Computed values

[r²SCAN+rVV10] a free-standing (0001) film of 4 cation layers cut from hexagonal (P-3m1) La2O3, indexed on a 3.9 × 3.9 × 6.1 Å cell, 2×2 cell, with 2 × (O added as a peroxide) on each face per 53 Å² cell (remark: not checked against measurements; rough): energy of a triplet state above the singlet = 4.3 eV